We ran harmonic transition-state theory on rev-vdW-DF2 on Ru(CH₂CHCH₂)* → Ru(CH₂CHCH)* + H* on Ru(0001) (remark: this method missed its lab check on barriers) and found that its log10 k_fwd (s⁻¹) at 200 °C is 9.9, its log10 k_fwd (s⁻¹) at 300 °C is 10.2, its log10 k_fwd (s⁻¹) at 400 °C is 10.5 and its log10 kb (s⁻¹ per site, unit coverages) at 300 °C is 7.6.

We ran rev-vdW-DF2 on Si-terminated hexagonal MoSi₂(101̄1) with adsorbed CH₃I (remark: this method missed its lab check) and found that its adsorption energy E_ads (negative = bound) is -0.51 eV and its formation energy relative to CH₄(g), HI(g) and H₂(g) is 0.15 eV.

When a Cl atom (bonded to Ti of the surface; one of 3 alike) of reacted Si2Cl6 (split into Cl2Si2 (on Si and Ti), 3 × Cl (on Ti) and Cl (on Si and Ti)) on clean C54 TiSi₂(001) surface (surface coverage 0.64 nm⁻²) is calculated with RPBE ΔSCF on r2SCAN+rVV10 geometries (remark: not checked against measurements; the thin slab distorts; the surface is metastable, as it has a lower form; other products may be lower), the BE(Cl 2p3/2) + Φ(adsorbate-free surface) − BE(Cl 2p3/2, Cl bonded to Si in Si₂Cl₆ gas) is -4.88 eV.

When the reaction O-H* + SiH3(NSi2H6) → O-SiH3* + disilazane (first ligand exchange) on α-cristobalite SiO₂(101) with 4.9 Q3 silanols (single Si-OH) per nm² (1.63 nm² slab cell) is calculated with transition-state theory on ωB97M-V//r2SCAN+rVV10 with a CCSD(T) cluster correction (remark: r2SCAN+rVV10 missed its lab check on barriers), the common logarithm of the rate constant in s⁻¹ for the adsorbed reactant to cross the barrier at 300 °C is 3.7 and the common logarithm of the rate constant in s⁻¹ for the adsorbed reactant to cross the barrier at 400 °C is 4.8.

When the Σ99 (557)[1-10] symmetric tilt grain boundary in diamond-cubic C is calculated with DFT (r2SCAN) (remark: not checked against measurements), the work of separation of the perfect crystal along the grain boundary planes is 10.59 J/m2.

When WO₂(a) → WO(a) + O(a) on the Si-terminated (112) face of the tetragonal polymorph of WSi₂ is calculated with harmonic transition-state theory on RPBE//rev-vdW-DF2 (remark: the surface itself rearranges), the log10 k_fwd (s⁻¹) at 200 °C is -0.9, the log10 k_fwd (s⁻¹) at 300 °C is 1.6, the log10 k_fwd (s⁻¹) at 400 °C is 3.4 and the log10 kb (s⁻¹ per site, unit coverages) at 300 °C is 2.1.

We ran transition-state theory on ωB97M-V//r2SCAN+rVV10 on tricarbonyl(trimethylenemethane)ruthenium adsorbed on a full inhibitor layer of butanal (bound by butanal + H* → C4H9O*; 3.0 per nm²), less one molecule per cell, on hydroxylated monoclinic ZrO2(-111), with 4.5 bridging OH per nm² (1.33 nm² cell) (remark: not checked against measurements; with estimated vibrations) and found that its activation energy for molecular desorption from the Arrhenius equation at 250 °C is 1.02 eV, its log10 of the rate constant for non-dissociative desorption in s⁻¹ at 150 °C is 6.1, its log10 of the rate constant for non-dissociative desorption in s⁻¹ at 250 °C is 8.4 and its log10 of the rate constant for non-dissociative desorption in s⁻¹ at 350 °C is 10.0.

When the gas-phase protolysis Si(CH3)3(N(CH3)2) + CH3OH → Si(CH3)3(OCH3) + HN(CH3)2 is calculated with transition-state theory with Eckart tunneling on r2SCAN-D4//ωB97X-D3(BJ) (remark: the same calculation in ωB97M-V missed its lab check on rates), the base-10 logarithm of the limiting high-pressure rate constant k∞ in cm³ molecule⁻¹ s⁻¹ at 100 °C is -24.3, the base-10 logarithm of the limiting high-pressure rate constant k∞ in cm³ molecule⁻¹ s⁻¹ at 200 °C is -22.3, the base-10 logarithm of the limiting high-pressure rate constant k∞ in cm³ molecule⁻¹ s⁻¹ at 300 °C is -21.0 and the base-10 logarithm of the limiting high-pressure rate constant k∞ in cm³ molecule⁻¹ s⁻¹ at 400 °C is -20.1.

When the gas-phase dissociation GeMe3(NH2)⁺ → GeMe3 + NH2⁺ is calculated with ωB97M-V//ωB97X-D3(BJ) (remark: not checked against measurements), the 0 K dissociation energy is 6.47 eV.

We ran DFT (r2SCAN) on amorphous indium gallium zinc oxide (In:Ga:Zn = 3:1:2 in atomic ratio) with interstitial oxygen (charge -1, with O bonded to Zn at 2.01 Å, In at 2.12 Å, In at 2.12 Å, In at 2.13 Å) (remark: a learned potential made the glass) and found that its Bader effective charge of that O is -1.28 e.

We ran a collision-limit estimate on ωB97M-V//PBE0-D3(BJ) on the gas-phase reaction Si(nPr)(OMe)3 → Si(OMe)3 + nPr (remark: not checked against measurements) and found that its upper-limit estimate of log10(k∞ / s⁻¹) at T = 200 °C is -23.8, its upper-limit estimate of log10(k∞ / s⁻¹) at T = 300 °C is -16.1 and its upper-limit estimate of log10(k∞ / s⁻¹) at T = 400 °C is -10.7.

When an O atom (bonded to 2 In and 1 Ga; 3.02 Å from the defect) at interstitial H (charge -1; as a hydroxyl; nearest metals Ga at 2.4 Å, Ga at 2.4 Å, Zn at 2.6 Å, Zn at 3.1 Å and Zn at 3.1 Å) in amorphous InGaZnO₄ (a-InGaZnO₄) is calculated with DFT (r2SCAN) (remark: such values missed their lab check; a learned potential made the glass; metals trap two of the electrons, and in HSE06 such forms are almost never as stable as charge +1; includes a lasting rearrangement of the glass), the C_Q(¹⁷O) is 5.33 MHz and the η (EFG) is 0.56.

We ran scalar-relativistic PBE0 on an isolated pair of neutral Ge and Bi atoms (lowest electronic state found, relative to the separate atoms) (remark: not checked against measurements; lacks spin-orbit coupling, which matters here) and found that its interatomic potential at 1.8 Å is 4.426 eV, its interatomic potential at 2 Å is -0.031 eV and its interatomic potential at 2.2 Å is -1.734 eV.

We ran B2GP-PLYP-D3(BJ)//ωB97X-D3(BJ) on the reaction Nb(SH)₃(g) + e⁻ → Nb(SH)₂⁺(g) + SH⁻(g) + e⁻ (remark: not checked against measurements; the neutral has a lower form) and found that its thermochemical reaction threshold ΔE(0 K) is 8.63 eV.

We ran PBE0-D3(BJ) on the gas-phase reaction FeCpCl(CO)2 → FeCpCl(CO) + CO and found that its Fe-L bond length in the reactant (L = leaving ligand, bound through C) is 1.768 Å, its cumulative Wiberg-Mayer bond order of the leaving ligand to the remaining fragment is 0.88, its relaxed bond stiffness (inverse compliance) of the bond being cleaved is 290 N/m, its Bader fragment charge of the leaving ligand before dissociation is -0.10 e and its bond snapping energy (electronic, unrelaxed fragments) is 154 kJ/mol.

We ran ωB97M-V//ωB97X-D3(BJ) on the abstraction SiH₃CH₃(g) + OH(g) → SiH₃CH₂(g) + H₂O(g) and found that its Eckart-barrier tunneling enhancement factor at the highest saddle point at 100 °C is 1.5, its Eckart-barrier tunneling enhancement factor at the highest saddle point at 200 °C is 1.3, its Eckart-barrier tunneling enhancement factor at the highest saddle point at 300 °C is 1.2 and its Eckart-barrier tunneling enhancement factor at the highest saddle point at 400 °C is 1.2.